DFT results

Formula & Space group & Case & Method & Result \\
\hline
Ta$_2$TeO$_8$ & P2$_1$/c, #14 & (21$\bar{1}$) surface plane & r2SCAN & surface energy 1.16 J/m2 \\
AlZrTe3 & R3m & - & r²SCAN+D4 & volume 30.3 Å³/atom \\
CoScB$_2$O$_6$ & R$\bar{3}$, #148 & - & r²SCAN, at 300 K with vibrations & volume at 300 K with vibrations by r2SCAN 8.98 Å³ per atom \\
InCaB$_3$O$_7$ & Cmm2, #35 & - & r2SCAN & net magnetic moment 0.00 μB/atom \\